DFT results

ordered Sr<sub>0.25</sub>Ca<sub>0.75</sub>O [Pm-3m], +3% (001) biaxial strain, out-of-plane dimension fixed | HSE06 | computed smallest direct gap 4.907 eV
BaAuInGa<sub>2</sub> [Imm2], at the lattice parameters of BaZnInGa<sub>2</sub> | PBEsol | resistivity at 300 K 19.5 μΩ cm